Simulation summary

clean W(110), reaction HfCp2Me2 → Hf(C5H5)2Me* + Me* (HfCp2Me2 = bis(cyclopentadienyl)dimethylhafnium) at a full inhibitor layer of acetic acid (bound by AcOH → C2H3O2* + ½ H2; 7.4 per nm²), 1.48 nm² surface unit cell
functional: optB88-vdW//r2SCAN+rVV10
remark: not checked against measurements; from a constrained structure, not a true saddle
ΔE‡ relative to the separated reactants: 6.52 eV
energy barrier with respect to the adsorbed state: 7.15 eV
ΔE‡ shift of the TS level by the inhibitor (inhibited − uninhibited, best site on each): 8.08 eV